Simulation summary

At the LDA level, the (11-20) surface of SrBeAsH in P3m1 (5.9 Å film) shows an ionization energy of 4.28 eV.
According to r2SCAN+D3(BJ)-ATM, the (11-20) surface of Na2SrO2 in P-3m1 (thickness t = 7.5 Å) has an ionization energy of 3.66 eV.